First-principles data

We ran r2SCAN+rVV10 on Cu₂Se₄V in P4̄2m and found that its unscreened plasma energy of free electrons is 2.17 eV, its least unscreened plasma energy over polarisations is 1.92 eV, its lowest plasmon is 0.91 eV, its width of clear window above plasmon is 0.00 eV, its sunlight absorbed by an opaque piece is 71 % and its daylight through a 10 nm film is 49 %.

When BaCl₆LaLi in P3̄1c is calculated with r²SCAN, the r2SCAN gap without the coupling is 5.27 eV.

We ran r²SCAN on HgIMnO₆ in C2 and found that its calculated band gap is 0.00 eV.

We ran r2SCAN+rVV10 shifted to the HSE06 gap on AgCuO₈Re₂ in C2/m and found that its refractive index at long wavelengths is 2.30, its electronic permittivity is 5.30, its refractive index at 589 nm is 2.71, its birefringence at long wavelengths is 0.289, its birefringence at 589 nm is 0.757 and its onset of direct absorption at 1 per μm is 2.25 eV.

We ran r2SCAN+SOC on C14H11Cl2NO in Cc and found that its valence spin splitting is 0.00 meV and its conduction spin splitting is 0.00 meV.

We ran r²SCAN on Ca8PtIn2 in C2/m and found that its colour CIELAB (L*) is 79, its colour CIELAB (a*) is -1, its colour CIELAB (b*) is 5 and its colour CIELAB (C*) is 5.

We ran r²SCAN on Mo₆TaV in Cmmm and found that its elastic constant (C11) is 466 GPa, its elastic constant (C12) is 151 GPa, its elastic constant (C13) is 153 GPa, its elastic constant (C22) is 399 GPa, its elastic constant (C23) is 219 GPa and its elastic constant (C33) is 398 GPa.

We ran r2SCAN+U+rVV10 shifted to the HSE06 gap on Cl₄CrIn in C2/c and found that its refractive index at 589 nm (along b) is 2.17, its refractive index at 589 nm (at 25° from a) is 2.18 and its refractive index at 589 nm (at 49° from c) is 2.23.

When Cr₂Ni₉Zn in P4/mmm is calculated with r²SCAN, the shear modulus is 97.2 GPa, the Young's modulus is 249 GPa, the Poisson ratio is 0.28, the density is 8.80 g/cm³, the hydrostatic bulk modulus is 192 GPa and the universal anisotropy index is 0.97.

When EuNiOSe in P4/nmm is calculated with r²SCAN, the nearest neighbours (Eu–O) is 2.28 Å and the nearest neighbours (Ni–Se) is 2.42 Å.

We ran HSE06 on TlMnSnBr5 in C2/c and found that its calculated band gap is 3.29 eV.

When ZnF₂·4H₂O in Pca2₁ is calculated with r2SCAN+rVV10, the hole mass (along b) is 2.9 m_e, the hole mass (along c) is 20 m_e and the hole mass (along a) is 32 m_e.

When Ti5TaCo4 in P4/mmm is calculated with r²SCAN, the states at the Fermi level is 0.68 per eV per atom.

When AgBr₃GaI in P1 is calculated with r2SCAN+rVV10, the mean Bader charge (Ag) is 0.45 e, the mean Bader charge (Ga) is 1.31 e, the mean Bader charge (I) is -0.31 e and the mean Bader charge (Br) is -0.48 e.

We ran r2SCAN+SOC on uranyl iodate (UO₂(IO₃)₂) in P2₁/c and found that its valence spin splitting is 0.00 meV, its valence spin splitting coefficient α is 0.00 eV Å, its conduction spin splitting is 0.00 meV and its conduction spin splitting coefficient α is 0.00 eV Å.

We ran r²SCAN on Pb2OBrF in Cmme and found that its nearest neighbours (Pb–O) is 2.33 Å, its nearest neighbours (Pb–F) is 2.54 Å and its nearest neighbours (Pb–Br) is 3.29 Å.